## Li4Sr4Sb3As in Pmn21
r2SCAN+rVV10 results
density ρ: 4.33 g/cc
energy relative to the most stable decomposition products: 13 meV per atom
cohesive energy E_c: 3.28 eV/atom

## trigonal Th2O2Se in P-3m1
r2SCAN results
density ρ: 9.87 g/cc
energy relative to the most stable decomposition products: 30 meV per atom
cohesive energy E_c: 7.20 eV/atom

## hexagonal Sr2Mg2CuAs3 in P63/mmc
r2SCAN+rVV10 results
magnetic moment: 0.00 μB per atom

## orthorhombic TeSeO4 in Pca21
r2SCAN+rVV10 results
bulk modulus K: 37 GPa

## CuPt-ordered InGaAs2 (10-14) surface
r2SCAN+rVV10 results
surface energy σ: 0.91 J/m^2

## orthorhombic NaC2H in Pbcm
a learned potential, on slabs that it relaxed and DFT didn't results
⟨γ⟩_Wulff (MLIP-relaxed slabs, not DFT-relaxed): 0.21 J/m^2
relative area of the predominant {hkl} family on the equilibrium crystal shape (ECS), from MLIP-optimized slabs without DFT reoptimization: 89 %
flatness of the equilibrium crystal shape from slabs relaxed with a machine-learning potential rather than DFT: 12.17
elongation of the equilibrium crystal shape from slabs relaxed with a machine-learned potential rather than DFT: 2.05
sphericity of the equilibrium crystal shape from slabs relaxed with a machine-learning potential rather than DFT: 0.32

## triclinic SnGe9 in P-1
r2SCAN+rVV10 results
magnetic moment: 0.00 μB per atom

## monoclinic In2(CN2)3 in C2
r2SCAN results
density ρ: 3.76 g/cc
energy relative to the most stable decomposition products: 41 meV per atom
cohesive energy E_c: 5.13 eV/atom

## LuAgOTe in P4/nmm
HSE06 results
calculated band gap E_g: 1.79 eV

## orthorhombic cadmium pyroniobate (Cd2Nb2O7) in Ima2, (100) slab
r2SCAN results
surface energy σ: 1.13 J/m^2

## GdTiTaO6 in Pnc2
r2SCAN results
bulk modulus K: 169 GPa

## vaterite-type yttrium borate in C2/c
HSE06 results
calculated direct band gap: 7.20 eV
calculated band-gap energy (incl. SOC): 7.19 eV

## trigonal Ni25Si9 (10-10) surface in P-3, spin polarisation off
r2SCAN results
surface energy σ: 2.16 J/m^2

## hexagonal InHf3N2 (10-12) surface in P63/mmc
r2SCAN results
WF: 3.48 eV

## tetragonal Ba3SiTeSe4 in I4/mcm
HSE06 with spin-orbit coupling results
difference between the direct and fundamental band gaps (HSE06+SOC): 0.00 eV
E_g(HSE06) − E_g(HSE06+SOC): 0.05 eV

## PtBiSb in P3m1
r2SCAN+D4 results
mean atomic volume: 25.4 Å3/atom

## Zr9O2N4 in P-3c1, (10-12) surface
r2SCAN results
surface energy σ: 1.99 J/m^2

## RhBi3 in Pnma
r2SCAN+rVV10 results
density ρ: 11.21 g/cc
energy relative to the most stable decomposition products: 41 meV per atom
cohesive energy E_c: 3.47 eV/atom
density of states at the Fermi level: 0.53 per eV per atom
expt.: density = 11.34 g/cm³ (powder, 293 K, annealed at 250 C, immersion in CCl4)

## monoclinic Y7Cu16Sc8AlTe32 in C2/m
HSEsol results
calculated band gap E_g: 0.38 eV

## tetragonal Zr4TaC5 (001) surface in I4/m
r2SCAN results
remark: on (001), N next to Zr, H to C and Zr
NH3 dissociation barrier starting from the gas-phase molecule at the r2SCAN level: 0.08 eV
r²SCAN barrier height ΔE‡ for dissociating adsorbed NH3: 0.91 eV
r2SCAN transition-state energy for NH3 dissociation: 0.08 eV

## rhombohedral Cu3Au4Al7O14 in R-3m
HSE06 results
calculated band gap E_g: 1.83 eV

## monoclinic Cs2Ca2BiSb in P21/m
HSE06 results
calculated band gap E_g: 2.04 eV

## cubic Na3CuF6 in Ia-3
r2SCAN+U results
remark: the magnetic order is undecided
largest atomic magnetic moment: 1.23 μ_B
net magnetization: 0.09 T
energy of the lowest non-ferromagnetic order relative to the ferromagnetic state: 0.0 meV per magnetic atom

## W5CuC4 in P-6m2
r2SCAN results
magnetic moment: 0.00 μB per atom